First-principles data

1. Rh_5 on clean α-MoO3(010), most favorable adsorption geometry found, cluster unreacted with the surface: DFT-PBEsol (remark: the same calculation in r2SCAN+rVV10 missed its lab check; an atom lies within the surface; includes a change of depth between the clusters) E_3 + E_2 − EN (adsorbed clusters, N the total number of atoms) 1.01 eV